[HSE06] ordered GaAs0.875Sb0.125 [#146], on the lattice of In8As7Sb (remark: doubtful: the k-points may have missed a band edge, or a crossing of bands): calculated electronic band gap = 0.30 eV
[PET-OMat-S (machine-learned potential)] Ag4 Co1 Ni3 [#160]: cell volume per atom = 14.3 Å^3/atom